DFT results

| formula | system | method | remark | result |
|---|---|---|---|---|
| monoclinic hafnium(IV) oxide | pair made of Sr at the Hf position and Ti at the Hf position, charge -2, atom: Ti with 6 O at 1.77 to 2.19 Å, part of the defect | r2SCAN meta-GGA | - | Bader charge of Ti (ground state) 2.30 e |
| alpha-aluminum(III) oxide | pair made of F at the O position and Hf at the Al position, charge 0, atom: Hf with 5 O at 2.05 to 2.13 Å, 1 F at 2.17 Å and 1 Al at 2.62 Å, part of the defect | HSE06 ΔSCF on r2SCAN geometries | such values missed their lab check, which had only other elements; the frozen core may make Hf's shifts 10 to 20% too large | core-level Hf 4f binding-energy shift (relative to Hf on Al's site at charge +1) -2.60 eV |
| N2O* → N2* + O* on Mo(110) precovered with 4.5 N(CH3)2/nm² | A = 1.12 nm² | harmonic transition-state theory on r2SCAN+rVV10//rev-vdW-DF2 | the same calculation in rev-vdW-DF2 missed its lab check on clean surfaces' barriers; an adsorbed state may be short-lived; it may split as it lands; the barrier may be far too high, as the path may not begin at the reactant's lowest pose; the barrier may be far too high, as the top wasn't joined to the reactant; no saddle, as the path falls straight to the products | log10 of the forward rate constant in s⁻¹ (200 °C) 10.1; log10 of the forward rate constant in s⁻¹ (300 °C) 10.5; log10 of the forward rate constant in s⁻¹ (400 °C) 10.8 |
| free-standing (001) slab of tetragonal (P42/nmc) Hf0.5Zr0.5O2 with 2 cation layers | orientation given in the axes of a 3.6 × 3.6 × 5.2 Å cell, Hf planes alternating with Zr planes, 2 H2O per surface, in-plane cell area 26 Å² | r2SCAN+rVV10 | not checked against measurements; it may have no barrier to the lower form; sensitive to the arrangement of H; only metastable | mean bond length of O bound to 2 cations (at the face with the lower vacuum level) 2.06 Å; mean Bader charge of O bound to 2 cations (at the face with the lower vacuum level) -1.29 e; mean bond length of O bound to 4 cations (at the face with the lower vacuum level) 2.20 Å; mean Bader charge of O bound to 4 cations (at the face with the lower vacuum level) -1.33 e; mean bond length of OH bound to 2 cations (at the face with the lower vacuum level) 2.25 Å; mean Bader charge of OH bound to 2 cations (at the face with the lower vacuum level) -0.70 e |